1. Ga₄NP₂Sb (No. 156), neutral Ga vacancy defect (next to 3 P), 32 atoms/cell: DFT-LDA mean density of states in a window of roughly ±0.4 eV centred on EF 0.149 states/eV per atom
2. TaNbW2S8 (P3m1), neutral Li interstitial, 36-atom cell: rev-vdW-DF2 mean density of states in a window of roughly ±0.4 eV centred on EF 0.459 states/eV per atom